Simulation summary

According to r2SCAN+D3(BJ)-ATM, rock-salt zirconium mononitride (Fm-3m, No. 225) has a density of states within about 0.4 eV of the Fermi level of 0.320 states/eV per atom.
At the AM05 level, Nb substituting for Al in CuAl2O4 (Fd-3m) (1 in 8) shows a density of states within about 0.4 eV of the Fermi level of 0.497 states/eV per atom, a spin polarisation near the Fermi level of -48.99 %, a net spin moment of the cell of 1.968 μB and a largest spin moment on one atom of 0.406 μB.
According to r2SCAN+rVV10, Ni_Ir in CuAu-type IrNb (substituted fraction x = 1/16) has a density of states within about 0.4 eV of the Fermi level of 0.788 states/eV per atom.
According to HISS, V_Zr^{0} (site 3 of 4) in In2Zr9Sc (P4/mmm, No. 123) (24-atom supercell) has a density of states within about 0.4 eV of the Fermi level of 0.790 states/eV per atom.
According to r2SCAN, v_S^{0} (next to 1 S and 1 V) in SnVS4 (P21/c, No. 14) (24-atom supercell) has a density of states within about 0.4 eV of the Fermi level of 0.345 states/eV per atom, a spin polarisation near the Fermi level of 62.79 %, a net spin moment of the cell of 6.042 μB and a largest spin moment on one atom of 1.758 μB.
According to LDA, Nb substituting for Hf in Hf4Ru7Ge6 (Im-3m) (1 in 8) has a density of states within about 0.4 eV of the Fermi level of 0.586 states/eV per atom.
According to HSE06, As substituting for Si (site 2 of 2) in Mg3FeAl9Si5 (P31m) (1 in 15) has a density of states within about 0.4 eV of the Fermi level of 0.183 states/eV per atom.
At the HISS level, Fe substituting for Rh in BaRh3B2 (P6/mmm) (1 in 18) shows a density of states within about 0.4 eV of the Fermi level of 0.162 states/eV per atom.
According to r2SCAN, Pt8Ru (I4/mmm, No. 139) has a density of states within about 0.4 eV of the Fermi level of 1.490 states/eV per atom.
At the HISS level, Cu_Al^{0} (site 5 of 5) in Al5Cu5Ag2 (P3m1, No. 156) (48-atom supercell) shows a density of states within about 0.4 eV of the Fermi level of 0.239 states/eV per atom.
At the r2SCAN-L level, Al_Sn in D019 SnTi3 (P63/mmc, No. 194) (substituted fraction x = 1/6) shows a density of states within about 0.4 eV of the Fermi level of 1.150 states/eV per atom.
According to GAM, In2Pt4HfSc (P-6m2, No. 187) has a density of states within about 0.4 eV of the Fermi level of 0.535 states/eV per atom.
According to AM05, He_i^{0} in PdMg11Ca (P-1, No. 2) (26-atom supercell) has a density of states within about 0.4 eV of the Fermi level of 0.469 states/eV per atom.
Measurements on Fe3Ga (Fm-3m) find an ordered moment of 1.5 μB (for Fe, 298 K, site A). According to HISS, D019 Fe3Ga (P63/mmc) has a density of states within about 0.4 eV of the Fermi level of 0.345 states/eV per atom, a spin polarisation near the Fermi level of -30.09 % and a largest spin moment on one atom of 3.111 μB.
At the MS-PBEl level, CsCl-type ruthenium monosilicide (Pm-3m, No. 221) shows a density of states within about 0.4 eV of the Fermi level of 0.128 states/eV per atom.
At the PBEsol level, V_Ti^{0} (14-fold site) in GaTi4C2 (Cmcm, No. 63) (42-atom supercell) shows a density of states within about 0.4 eV of the Fermi level of 0.545 states/eV per atom.